First-principles data

compound	space group	functional	result
HgAu2Te2	C2/m	r2SCAN+rVV10	avg. Bader charge (Hg) 0.19 e; avg. Bader charge (Au) -0.23 e; avg. Bader charge (Te) 0.14 e
kappa-aluminum(III) oxide	-	r²SCAN	avg. Bader charge (Al) 2.58 e; avg. Bader charge (O) -1.72 e
ordered HgTe0.5S0.5	I-42d	r2SCAN+rVV10	avg. Bader charge (Hg) 0.38 e; avg. Bader charge (Te) -0.17 e; avg. Bader charge (S) -0.59 e
Na2MnSe2S	C2/m	r²SCAN	avg. Bader charge (Na) 0.85 e; avg. Bader charge (Mn) 1.26 e; avg. Bader charge (Se) -0.93 e; avg. Bader charge (S) -1.09 e
Ta4MnGe	P4/mcc	r²SCAN	avg. Bader charge (Ta) 0.59 e; avg. Bader charge (Mn) -1.08 e; avg. Bader charge (Ge) -1.29 e
V2Rh5Pt	Amm2	r²SCAN	avg. Bader charge (V) 1.31 e; avg. Bader charge (Rh) -0.37 e; avg. Bader charge (Pt) -0.77 e
Sc2Ni3Si2	Pbam	r²SCAN	avg. Bader charge (Sc) 1.57 e; avg. Bader charge (Ni) -0.81 e; avg. Bader charge (Si) -0.35 e
Cs2NaMoBr6	Fm-3m	r2SCAN+U+rVV10	avg. Bader charge (Cs) 0.86 e; avg. Bader charge (Na) 0.87 e; avg. Bader charge (Mo) 1.57 e; avg. Bader charge (Br) -0.69 e